1. bcc Ta Σ3 (112)[1-10] symmetric tilt grain boundary containing N solute, 1 solute atom per 0.80 nm²: DFT-PBEsol (remark: only its sign in r2SCAN was checked against measurements) Rice-Wang ΔW_sep per solute, most favorable free-surface site on either side of the fracture (< 0 embrittling) 0.14 eV
2. SiH(CH3)3* → SiH(CH3)2* + CH3* on Ru(0001) precovered with 9.8 O atoms/nm², surface cell area 1.02 nm²: harmonic transition-state theory on RPBE//rev-vdW-DF2 (remark: the barrier may be too high, as the path starts above the reactants' lowest state; the layer rearranges into a higher form than its reference, and a lower one may exist; any barrier to entering the layer is left out; DFT didn't follow the whole path; may be too fast, as any rise to the separated fragments isn't counted) log10(reaction probability per collision from the gas) at 300 °C, site blocking by the layer ignored -21.4